* MnPSe$_3$ (space group R-3), ultrathin sheet, number of layers: 1: rev-vdW-DF2 (remark: not the ground state) net magnetic moment μ 0.9 μB per atom
* CoFe$_2$, (010) slab, ~8 Å thick ({110} of the parent cubic lattice), outermost Fe replaced by Ru: GGA-PBE net magnetic moment μ 1.4 μB per atom
* TiRuO4 (space group Cmmm), (010) surface, 10.0 Å film: DFT-LDA net magnetic moment μ 0.1 μB per atom
* Ni$_3$Pt (space group C2/c), (001) face, 7.3 Å thick: GGA-PBE net magnetic moment μ 0.6 μB per atom
* NiCoFe (space group Imm2), (010) face, 8.7 Å thick: DFT-LDA net magnetic moment μ 1.5 μB per atom
* L10 NiFe (space group P4/mmm), (110) surface, 10.7 Å film: GGA-PBE net magnetic moment μ 1.7 μB per atom
* bcc Fe, (001) face, 11.2 Å thick: GGA-PBE net magnetic moment μ 2.3 μB per atom
* L12 Fe3Pt (space group Pm-3m), (111) surface, 4.3 Å film: GGA-PBE net magnetic moment μ 2.3 μB per atom
* α′-FeCo: GGA-PBEsol net magnetic moment μ 2.2 μB per atom [lab value: saturation moment per atom 2.5 μB (ordered CsCl type, 298 K, atomically ordered, approximate value)]
* Co$_5$Fe (space group P-6m2), (11-20) face, 3.7 Å thick: GGA-PBEsol net magnetic moment μ 2.0 μB per atom
* CrMoO$_4$ (space group Cmmm), (100) face, 9.7 Å thick: GGA-PBE (remark: not the ground state) net magnetic moment μ 0.5 μB per atom
* 1T-CrTe$_2$, ultrathin sheet, thickness of 4 layers: RPBE net magnetic moment μ 0.8 μB per atom
* AgCrS2 (space group R3m): vdW-DF-cx net magnetic moment μ 0.8 μB per atom
* MnNa$_2$Cl$_4$ (space group Pbam), (010) face, 12.0 Å thick: revPBE net magnetic moment μ 0.7 μB per atom
* L12 FeNi$_3$ (space group Pm-3m): GGA-PBE net magnetic moment μ 1.2 μB per atom [lab value: saturation moment per atom 1.2 μB (Cu3Au type, 0 K, ordered state)]
* MnZn (space group Pm-3m), (110) surface, 10.4 Å film: GGA-PBEsol net magnetic moment μ 1.6 μB per atom